Simulation summary

crystal  space group  system  theory  remark  result
reaction Cu(hfac)(cod)(g) + 1/2 N2H4(g) → Cu(s) + Hhfac(g) + cod(g) + 1/2 NHNH(g)  -  Hhfac: hexafluoroacetylacetone (enol), cod: 1,5-cyclooctadiene, hfac: hexafluoroacetylacetonate  ωB97M-V with measured sublimation enthalpies  this method missed its lab check  reaction enthalpy ΔH at T = 298 K 0.63 eV
near-interface N vacancy in HfO2/GaN(0001)  -  1.5 Å into GaN from interface 1, Ga-polarity (0001) face of GaN touching HfO2, 4 bonds to Ga  TASK  one site in one model; a metastable level in HSE06; the same calculation in HSE06 missed its lab check  Et − Ev (0/-1), GaN 2.18 eV
non-crystalline In-Ga oxide of metal composition In:Ga = 1:2  -  O atom (bonded to 2 In and 1 Ga; 2.65 Å from the defect) at an O vacancy holding two H (charge +2; as one H on metal and a hydroxyl; the missing O was bonded to 1 In and 2 Ga; nearest metals Ga at 1.9 Å, In at 2.2 Å, Ga at 2.5 Å, Ga at 2.8 Å and Ga at 3.6 Å)  DFT-r2SCAN  not checked against measurements; a learned potential made the glass; without the cell's charged background, about 0.2 eV higher per unit of positive charge; with the core hole its sign may differ  initial-state O 1s core-level binding energy shift relative to the O average in the defect-free film -0.24 eV; initial-state O 1s core-level binding energy shift relative to the same atom in the defect-free structure 0.07 eV
gaseous guan  -  name: the neutral radical of the N,N'-diisopropyl-2-dimethylamidoguanidinato ligand  G0W0@ωB97X-D3(BJ)//ωB97X-D3(BJ)  not checked against measurements  binding energy of occupied level 31, counted from the highest, with levels of like energy grouped 29.8 eV
aqueous NH3-assisted H2O2 oxidation of the Ge-H bond of Ge(SiH3)3-H, a cluster model for SiGe  -  3 extra explicit H2O, preassociated etchant at 1 mol/L, concerted oxidation  ωB97M-V/C-PCM//B3LYP-D4  this method missed its lab check; B3LYP-D4 and ωB97M-V disagree, so the saddle may be misplaced; probably too high, as this functional overestimates saddles with a long O-O bond; ωB97M-V's barriers for Ge and SiGe are far above those from measured etch rates  largest free energy barrier at 25 °C measured from the reactants or any preceding minimum 166.9 kJ/mol; log10(k_Eyring/s⁻¹) per bond at 25 °C with 1 mol/L pre-associated etchant -16.4
gaseous Mo(C2Me2)(CO)5⁺  -  doublet, cation of: (2-butyne)pentacarbonylmolybdenum  ωB97X-D3(BJ)  -  lowest spin population on any one carbonyl ligand from Hirshfeld analysis 0.00; highest CO ligand spin population (Hirshfeld) 0.12
wurtzite GaN  P63mc  Ca on Ga's site next to S on N's site, charge 0, atom: Ca with 4 N at 2.19 to 2.56 Å and 1 S at 2.53 Å, part of the defect  PBEsol ΔSCF on r2SCAN geometries  such values missed their lab check, which had only other elements  Ca 2p binding energy minus that of calcium substituting for gallium in charge state -1 0.27 eV
rhombohedral Bi2Se3  R-3m  Cu interstitial defect  r2SCAN+rVV10 with HSE06 band edges + a hydrogenic model with r2SCAN's band mass  a lower state may be missing; spin-orbit coupling matters here, and is left out; less sure for a partly filled d or f shell; this method missed its lab check  E(+/0) - E_VBM 0.81 eV; E_CBM - E(+/0) 0.00 eV
Zn7MgSe8  F-43m  H dopant on a Se site, ordered-alloy host, Wyckoff position 16e, coordinated by 3 Zn and 1 Mg (mean bond length 2.47 Å)  r2SCAN with HSE06 band edges  this method missed its lab check  max. stable charge state q 1 e; lowest stable defect charge state -1 e
surface obtained by adding 1.2 Cl atoms per nm² to bare W(110)  -  recoil ejection of WCl from the surface, WCl kicked as a unit along the outward surface normal, shared ligands included, bound by 10 W-W and 2 Cl-W bonds, W 1.91 Å below the topmost atom, 0.85 nm² supercell, T = 0 K, one 11.95 eV recoil trajectory  r2SCAN molecular dynamics  -  restoring force on WCl at 175.95 fs 1.70 eV/Å; restoring force on WCl at 242.75 fs 0.75 eV/Å; restoring force on WCl at 349.92 fs 0.24 eV/Å
the aqueous cleavage of the Zr-O bond of Zr(OH)3-OZr(OH)3 (a cluster model of ZrO2) by HF2⁻ with NH4⁺  -  3 further explicit waters, etchant at 1 mol/L, its parts already together, a path on which the metal first binds the new group  PBE0-D3(BJ)/SMD//B3LYP-D4  this method missed its lab check; includes the metal's uptake of water; the metal may hold too few waters; forms with a further bridge, which can be much lower, were left out  relative Gibbs energy of the pre-reactive complex (25 °C, separated reactants as zero) -51.0 kJ/mol; G(TS1) − G(separated reactants) for Zr–F formation at 25 °C -37.4 kJ/mol; Gibbs free energy at 25 °C of intermediate Int1 (after the metal binds a new ligand other than water, before bond cleavage) referenced to the infinitely separated reactants -93.5 kJ/mol; relative Gibbs free energy of transition state 2 vs. separated reactants, Zr–F bond forming and Zr–O bond breaking, at 25 °C -55.6 kJ/mol; ΔG(IM2) relative to isolated reactants (bond unbroken, new metal-bound group other than H₂O, T = 25 °C) -121.7 kJ/mol; free energy at 25 °C of the third activated complex (2 hydrogen transfers) with the separated reactants taken as zero -93.8 kJ/mol
amorphous In-Ga-Zn oxide (In:Ga:Zn = 3:1:1)  -  Ga atom (bonded to 4 O; 3.51 Å from the defect) at interstitial H (charge -1; as H on metal; nearest metals In at 1.8 Å, In at 1.9 Å, In at 3.1 Å, In at 3.3 Å and Ga at 3.4 Å)  HSE06 on r2SCAN geometries  such values missed their lab check; a learned potential made the glass; usually not the lowest form at this charge  NQCC C_Q for Ga-71 14.1 MHz
GeSe2 in the amorphous state  -  reaction Ge-Se + HF → Ge-F + H-Se of one molecule with one Ge-Se bond, single 2.56 Å bond picked for low TS energy, attacked Ge 2-fold coordinated by Se, leaving Se 2-fold coordinated by Ge, bond angle at that Se 111°  rev-vdW-DF2 on r2SCAN+rVV10 geometries  not checked against measurements; a learned potential made the glass  reactant complex energy with respect to the isolated molecule and the empty glass -0.08 eV
gas-phase dissociative ionization e⁻ + ZnMe(iBu) → ZnMe⁺ + iBu + 2 e⁻  -  -  CCSD(T)//ωB97X-D3(BJ)  not checked against measurements  thermochemical threshold at 0 K 10.39 eV
diffusion of Sn along the Cu(111)–Ru(0001) coincidence boundary  -  CSL-type match of 13:12 surface cells, in-plane rotation 16.1°, Ru strain -2.7% and -2.7%  DFT-PBEsol  the same calculation in r2SCAN missed its lab check; an idealized interface  energy of Sn in the substitutional position above its ground-state configuration there 0.00 eV; relative energy of the substitutional Sn–vacancy pair on Cu sites, referenced to the most stable Sn state there 0.59 eV
Ir(CH2CHCH2)3* + O* → Ir(CH2CHCH2)2* + CH2CH(CH2)O* on Ir(211) predosed to 7.7 O per nm²  -  surface cell area 1.82 nm²  harmonic transition-state theory on r2SCAN+rVV10//rev-vdW-DF2  the same calculation in rev-vdW-DF2 missed its lab check on clean surfaces' barriers; the barrier may be too low, as DFT didn't follow the whole path; DFT didn't follow the whole path; may be too fast, as any rise to the separated fragments isn't counted  log10 of the site-normalized forward rate constant in s⁻¹ at unit coverages, 200 °C -13.0; log10 of the site-normalized forward rate constant in s⁻¹ at unit coverages, 300 °C -8.4; log10 of the site-normalized forward rate constant in s⁻¹ at unit coverages, 400 °C -5.1
zircon (ZrSiO4)  -  Zr-site vacancy next to a P dopant on a Si site, charge -1, C1 symmetry, atom: the defect's P, with 4 O as neighbours  DFT-r2SCAN  -  highest single-atom vibrational wavenumber with all other atoms frozen 815 cm^-1; middle principal Einstein frequency of the atom with the rest of the lattice held fixed 746 cm^-1; lowest vibrational wavenumber from the single-atom partial Hessian (all other atoms frozen) 639 cm^-1
Al8SbAs7  F-43m  F on As's site, an ordered alloy, on the 24g site with 4 Al neighbours at a mean 2.47 Å  DFT-r2SCAN  -  nearest-neighbour distance dNN of F (neighbour: Al), charge +2 1.87 Å; F dopant offset from the lattice site at q = +2 1.06 Å; nearest-neighbour distance dNN of F (neighbour: Al), charge 0 1.90 Å; F dopant offset from the lattice site at q = 0 1.30 Å
polar orthorhombic (space group No. 29) HfO2 with Mg on 3.12% of cation sites, compensating V_O on 1.56% and uncompensated V_O on 1.56% of O sites  -  zero pressure, single Hf31MgO62 SQS realization, uniform (no nucleation or domain walls) switching through the tetragonal phase  DFT (LDA)  not checked against measurements  energy barrier to polarisation reversal, ΔEb 69.1 meV per formula unit; energy difference between the reversed and initial states at fixed dopant positions 18.3 meV per formula unit; half the switched polarization along c 52.9 μC cm⁻²
AlN  -  S dopant on a N site next to a Li dopant on an Al site, charge +2, spin 3/2, about C3v symmetry, nucleus: Al with 4 N at 1.85 to 1.94 Å and 1 Li at 2.58 Å, 1.94 Å from the atom with the most spin, mean of 3 alike  DD-PBE0 on HSE06 geometries  the ground state is unsure; the isotropic part lacks core polarization  ²⁷Al Fermi contact coupling A_iso -7.59 MHz; ²⁷Al dipolar hyperfine coupling b (A∥ = a_iso + 2b) 0.87 MHz
bare anatase TiO2(001)  -  etch step *OH + *OH → *O + H2O(g) (H2O forming from OH and a neighbouring OH; once the site has reacted with 2 HBr), 1.28 nm² cell  r2SCAN+rVV10  the reference surface relaxed to a lower form; the saddle covers only a later part of the step; the surface is metastable, as it has a lower form  r(O-H) at the TS, bond formed 1.36 Å; oxygen-hydrogen distance in the transition-state geometry, for the bond that breaks 1.09 Å; r‡(O-Ti), shorter of two cleaved bonds 1.93 Å; r‡(O-Ti), longer of two cleaved bonds 4.00 Å; lower bound on the imaginary frequency of the transition state 582 cm^-1
SiC  F-43m  under a constant hydrostatic pressure of 4 GPa, in tension along [100], other stresses relaxed, stress and strain counted from the hydrostatic state  DFT-r2SCAN  -  true tensile stress at 30% strain 101.3 GPa; true tensile stress at 32.5% strain 104.2 GPa; true tensile stress at 35% strain 105.1 GPa; true tensile stress at 37.5% strain 103.8 GPa; true tensile stress at 40% strain 100.6 GPa
Ba3Hf2O7 (Ruddlesden-Popper)  -  (001) film at -2% biaxial strain, space group Ccce, the ideal Ruddlesden-Popper cell's axes a ≤ b, single domain at 0 K and fixed strain  DFT (LDA)  not checked against measurements  large-signal out-of-plane permittivity over ±1 MV/cm 23.9; electric-field-induced polarisation normal to the film plane at 1 MV/cm 2.03 μC cm⁻²; stored energy density at an out-of-plane field of 1 MV/cm 1.01 J/cm³
BN  F-43m  C dopant on a N site next to a C dopant on a N site, charge +1, spin 1/2, about C2v symmetry, nucleus: B with 4 N at 1.56 to 1.57 Å, 2.82 Å from the atom with the most spin  DFT-HSE06  -  ¹¹B nuclear quadrupole coupling eQV_zz/h -0.14 MHz; spin density integrated over the atom's Voronoi cell -0.003 electrons; integrated s spin density inside the atomic PAW sphere -0.001 electrons; p-projected spin magnetization within the atom's PAW sphere -0.003 electrons
HCHO* → HCO* + H* on Ru(0001) already carrying 2.9 × 10¹⁴ CH2CHCH2/cm²  -  surface cell area 1.02 nm²  harmonic transition-state theory on optB88-vdW//rev-vdW-DF2  the same calculation in rev-vdW-DF2 missed its lab check on clean surfaces' barriers; an adsorbed state may be short-lived  log10 of the site-normalized backward rate constant in s⁻¹ at unit coverages, 300 °C 8.3
diamond cubic Si  Fd-3m  S on Si's site next to Te on Si's site, charge +2, C3v symmetry  HSE06 at r2SCAN's lattice  -  average distance between the defect S and its 3 neighbouring Si atoms in a supercell of 64 lattice sites sampled at a single k-point 2.281 Å
Ge-Ge bond scission of the Ge model cluster GeH(OH)2-GeH3 by H3O⁺-mediated acid hydrolysis in water  -  3 extra explicit H2O, [etchant] = 1 M, direct route, no adduct  ωB97M-V/SMD//B3LYP-D4  this method missed its lab check; probably too high, as the hydronium must stay beside the bond  electronic energy of the reactant complex relative to the isolated reactants -46.7 kJ/mol; electronic energy of the first transition state relative to the separated reactants (Ge-O forms, Ge-Ge breaks and H transfer) 125.2 kJ/mol; electronic energy of the intermediate (bond cleaved, new group on the center) relative to the separated reactants 118.7 kJ/mol; ΔE_elec of transition state TS2 (2-fold H transfer) vs. separated reactants 123.5 kJ/mol; electronic energy of the exit-channel complex relative to the separated-reactant asymptote -37.4 kJ/mol
amorphous In-Ga oxide (In:Ga = 1:1)  -  O atom (bonded to 2 In and 1 Ga; 3.93 Å from the defect) at interstitial H (charge -1; as a hydroxyl; nearest metals In at 2.5 Å, In at 2.5 Å, In at 2.6 Å, In at 2.8 Å and Ga at 3.0 Å)  HSE06 on r2SCAN geometries  such values missed their lab check; a learned potential made the glass; metals trap two of the electrons, and in HSE06 such forms are almost never as stable as charge +1; includes a lasting rearrangement of the glass  ¹⁷O quadrupole coupling constant (C_Q) 5.35 MHz
adsorbate-free rutile GeO2(110)  -  recoil ejection of Ge from the surface, Ge atom 1.09 Å below the topmost atom, with 6 Ge-O bonds to the surface, recoil along the outward surface normal, 1.07 nm² cell, 0 K  r2SCAN molecular dynamics  not checked against measurements  estimated final outward KE of escaped GeO2 following a recoil of 9.551 eV 0.47 eV; estimated final outward KE of escaped GeO2 following a recoil of 13.39 eV 3.54 eV; estimated final outward KE of escaped GeO2 following a recoil of 22.31 eV 11.28 eV
Ir in place of one Ni atom 1.4 Å below the Al-terminated NiAl(100) surface  -  -  RPBE on rescaled rev-vdW-DF2 geometries  the same calculation in rev-vdW-DF2 missed its lab check on pure metals  E_segr from a like site at 4.3 Å depth to this site (negative if exothermic) -0.14 eV
N_Si–H complex near the SiO2/Si(001) interface (model 2)  -  d_int = 0.8 Å (in a-SiO2, from interface #1)  DFT-HSE06  one site in one model; includes a wider rearrangement of the stack; not checked against measurements  H binding energy at fixed charge state q = -1 (free-atom reference, positive = bound) 1.22 eV
α-cristobalite SiO2(101) with 4.9 single silanols per nm²  -  reaction Al-O-H* + Sn(NMe2)4 → Al-O-Sn(NMe2)3* + HNMe2 (next cycle's ligand exchange; following O-H* + AlMe3 → O-AlMe2* + CH4 and then O-AlMe2* + H2O → O-AlMe(OH)* + CH4 and then O-AlMe(OH)* + H2O → O-Al(OH)2* + CH4; the grafted Al is bonded to one O and one OH of the surface), 1.63 nm² cell  r2SCAN+rVV10  not checked against measurements; the starting surface has a lower form  final-state energy with the by-product desorbed, referenced to the isolated reactants -1.25 eV; final-state energy with the by-product desorbed, referenced to the isolated reactants (best site found) -1.45 eV; reaction energy from isolated reactants to adsorbed products (before desorption) -2.12 eV; desorption energy of the gas-phase product 0.87 eV